Computed values

Formula	Case	Method	Remark	Intrinsic coercive field from the path's steepest slope (forward) [MV/cm]	Intrinsic coercive field from the path's steepest slope (backward) [MV/cm]
polar orthorhombic (Pca21) HfO2 with Nd on 6.25% of the cation sites and compensating vacancies on 1.56% of the O sites	(111) film at 0% biaxial strain, one quasi-random Hf30Nd2O63 cell, uniform polarization reversal with oxygen crossing the cation planes, through Pbcm	DFT (LDA)	the same calculation in r2SCAN+rVV10 missed its lab check; real films switch at far lower fields	19.4	18.6
Pca2₁ HfO2 with Y on 9.38% and V on 9.38% of the cation sites	at zero stress, one Hf26Y3V3O64 SQS realization, spatially uniform switching, roles of polar and spacer layers exchanged	r²SCAN+rVV10	this method missed its lab check; another path to the same state is lower; real films switch at far lower fields	9.9	7.7
Li/Ti co-substituted wurtzite GaN with cation-site fractions of 12.5% Li and 25% Ti	σ = 0, Ga30Ti12Li6N48 SQS (one configuration), homogeneous P reversal, wurtzite → h-BN-like → inverted wurtzite	r²SCAN+rVV10	this method missed its lab check; real films switch at far lower fields	15.7	18.1
polar orthorhombic ZrO2 (S.G. 29, Pca21), 3.12% O site vacancies, uncompensated	(111) film, +2% biaxial, Zr32O62 cell, uniform reversal (polar and spacer layers interchange)	DFT-r2SCAN	the same calculation in r2SCAN+rVV10 missed its lab check; real films switch at far lower fields	7.9	4.1